At the r2SCAN+rVV10 level, the reaction CH3* + H* → CH4(g) (recombinative desorption) at two neighbouring atoms of a step's edge (C-CH3 and C-H) on H-covered 4H-SiC(0001) with bilayer steps, apart from the reacting sites (2.62 nm² cell) (remark: this method missed its lab check on barriers; a higher saddle may lie on the way; a spin crossing wasn't calculated; its electronic state is in doubt; the saddle covers only part of the step) shows an E<sub>b</sub>,rev referenced to the adsorbed products of 0.68 eV. At the rev-vdW-DF2//r2SCAN+rVV10 level, the reaction Al(iBu)3 → AlC8H18* + C4H9* (Al(iBu)3 = triisobutylaluminium) on amorphous SiO<sub>2</sub> surface with an OH density of 4.1 nm⁻² (1.45 nm² cell) (remark: not checked against measurements; one patch of a glass that a learned potential made; the slab has a lower form) shows an annealed-surface reaction energy, separated reactants to adsorbed products of -1.83 eV.